Simulation summary

At the RPBE//r²SCAN+rVV10 level, the reaction O-H* + O-Hf(OtBu)3* → (O)2Hf(OtBu)2* + tBuOH (later ligand exchange; following O-H* + Hf(OtBu)4 → O-Hf(OtBu)3* + tBuOH; the grafted Hf is bonded to two O of the surface) on monoclinic HfO₂(-111) ALD starting surface with 2.3 terminal hydroxyls and 2.3 bridging hydroxyls (OH) per nm² (A = 1.31 nm² per surface cell) (remark: r2SCAN+rVV10 missed its lab check on barriers; a higher saddle may lie on the way; a lower path may exist; may be largely strain; the saddle may be that of another motion) shows an activation energy of 1.21 eV and a reverse activation energy from the adsorbed products of 0.09 eV.

According to rev-vdW-DF2//r²SCAN+rVV10, the etch step (*N)2(*NH)SiCl + HF(g) + H2O(g) → (*N)2SiClF + *NH2 + H2O(g) (HF breaking the Si-N back bond (to *NH), with H2O as the proton's relay) on β-Si₃N₄(0001) surface with 6.0 Cl atoms and 6.0 NH groups per nm² (simulation cell of 1.50 nm²) (remark: r2SCAN+rVV10 missed its lab check on barriers; a lower path may exist; the path runs on past a lower adduct) has an energy barrier from the adsorbed reactants to the transition state of 2.12 eV, an E(TS) − E(separated reactants) of 1.45 eV and a back-reaction barrier from an intermediate of 1.18 eV.